With HSE06, we obtain for the (110) face of TaIrZn2 intermetallic (space group F-43m) (10.9 Å film) a calculated band gap of 0.0 eV.

With HISS, we obtain for La3Cu intermetallic (space group Imm2) a calculated band gap of 0.0 eV.